Calculated properties

Formula, Case, Functional, Remark, Result
"Si(100)(2×1)-H, one H atop each dimer atom", "etch step (*Ge)2(*SiH)SiF + HF(g) → (*Ge)(*SiH)SiF2 + *GeH (HF breaking the Si-Ge back bond; Ge in place of two of the site's Si neighbours), 1.18 nm² cell", ωB97M-V//r²SCAN+rVV10, not checked against measurements, adsorption energy before reaction (negative if bound) -0.36 eV; reaction energy (from the separated reactants to the product) -0.73 eV
"OH-terminated α-cristobalite SiO2(101), 4.9 single SiOH/nm²", "reaction O-GaMe2* + NH3 → O-GaMe(NH2)* + CH4 (co-reactant's ligand exchange; following O-H* + GaMe3 → O-GaMe2* + CH4; the grafted Ga is bonded to one O and one OH of the surface), 1.63 nm² cell", rev-vdW-DF2//r²SCAN+rVV10, not checked against measurements, "adsorption energy before reaction (negative if bound) -0.95 eV; reaction energy (from the separated reactants to the separated products) -0.38 eV; reaction energy (from the separated reactants to the separated products, at the best site found) -0.76 eV; reaction energy (from the separated reactants to the adsorbed products, before desorption) -0.49 eV; desorption energy of the gaseous product 0.11 eV"
clean Si(001) 2×1, "reaction SiHCl3(g) → SiCl3* + H* (dissociative adsorption; SiCl3 goes to the Ge atom and H to the Si atom) at neighbouring atoms of two dimers in one row (bare Si and bare Ge), 2.36 nm² cell", HSE06-D3(BJ)//r²SCAN+rVV10, not checked against measurements, adsorption energy before reaction (negative if bound) -0.59 eV
H-covered 4H-SiC(000-1), "reaction H(g) + H* → H2(g) (abstraction by a radical) at a surface C atom, 0.98 nm² cell", HSE06-D3(BJ)//r²SCAN+rVV10, not checked against measurements, "adsorption energy before reaction (negative if bound) 0.01 eV; reaction energy (from the separated reactants to the separated products) -0.07 eV; reaction energy (from the separated reactants to the adsorbed products, before desorption) -0.16 eV; desorption energy of the gaseous product 0.09 eV"